Compound; Symmetry; Theory; Largest Pockels coefficient [pm/V]; Largest n3r [pm/V]; Largest n3r over the permittivity along the field [pm/V]
calcium gallate; Pna2₁, no. 33; r2SCAN; 1.00; 6.10; 0.54
TaSb₃O₈; Pc, no. 7; r2SCAN; 5.50; 58.1; 1.67
CuAlCl4; Pna21; r²SCAN and r²SCAN+rVV10; 0.79; 4.20; 0.93
Mg₃Ga₂S₆; R3, no. 146; r2SCAN; 2.41; 22.2; 3.01
KSmP₂S₆; P2₁, no. 4; r2SCAN; 1.40; 14.7; 1.77
ZnIn₂Te₃S; P1, no. 1; r²SCAN and r²SCAN+rVV10; 7.66; 182; 15.8
GeSe2; Fdd2; r²SCAN and r²SCAN+rVV10; 7.62; 111; 14.3
AgZnGaS3; Cm; r2SCAN; 4.23; 64.0; 7.11